Simulation summary

The reaction Y-O-H* + ZnEt2 → Y-O-ZnEt* + C2H6 (next cycle's ligand exchange; following O-H* + YCp3 → O-Y(C5H5)2* + CpH and then O-Y(C5H5)2* + H2O → O-Y(C5H5)(OH)* + CpH and then O-Y(C5H5)(OH)* + H2O → O-Y(OH)2* + CpH; the grafted Y is bonded to three O and one OH of the surface) on (101) surface of α-cristobalite SiO$_2$ with 4.9 Q³ silanols per nm² (A$_{cell}$ = 1.63 nm²) was studied in HSE06-D3(BJ)//r²SCAN+rVV10 (remark: r2SCAN+rVV10 missed its lab check on barriers; a surface group had already gained or lost an atom, unlike in the equation; the reference surface relaxed to a lower form; the starting fragment isn't quite the equation's), where its ΔE‡ relative to the adsorbed reactants equals 1.34 eV, its transition-state energy relative to the separated reactants equals 0.35 eV, its reverse barrier from the adsorbed products equals 1.70 eV and its overall E$_a$ (max. rise from any state to a later state, incl. desorption) equals 1.34 eV. The reaction Ge-H* + SiH(NMe2)3 → Ge-SiH(NMe2)2* + HNMe2 (ligand exchange on a hydrogen-ended surface) on Ge(100)-(2×1), with one H on each dimer atom (1.28 nm² cell) was studied in ωB97M-V//r²SCAN+rVV10 (remark: not checked against measurements), where its activation energy with respect to the adsorbed reactant equals 0.91 eV, its transition-state energy relative to the separated reactants equals 0.22 eV and its reverse barrier from the adsorbed products equals 0.26 eV. The etch step (*Si)2SnF2 → the surface without it + SnF2(g) (SnF2 leaving; once the site has reacted with 1 F2; Sn in place of the reacting Si atom) on Si(100)-(2×1), with one F on each dimer atom (1.18 nm² cell) was studied in HSE06-D3(BJ)//r²SCAN+rVV10 (remark: r2SCAN+rVV10 missed its lab check on barriers; a higher saddle may lie on the way; the saddle covers only a later part of the step; the saddle may be that of another motion), where its forward barrier height ΔE‡ equals 1.44 eV and its overall E$_a$ (max. rise from any state to a later one, incl. desorption) equals 2.21 eV. The ligand transfer F* + AlCl3 → Cl* + AlFCl2, which hands Cl to a top Si atom (originally bonded to 3 N and 1 F) on β-Si$_3$N$_4$(0001) slab whose surface carries 6.0 F atoms and 6.0 NH species per nm² (1.50 nm² slab cell) was studied in RPBE//r²SCAN+rVV10 (remark: r2SCAN+rVV10 missed its lab check on barriers; a higher saddle may lie on the way; the saddle covers only part of the step; the saddle may be that of another motion), where its reaction barrier with respect to the adsorbed reactant equals 0.82 eV, its transition-state energy relative to the separated reactants equals 0.75 eV, its reverse barrier from the adsorbed products equals 0.40 eV and its overall activation barrier including product desorption (maximum energy increase from any state to a subsequent one) equals 0.82 eV.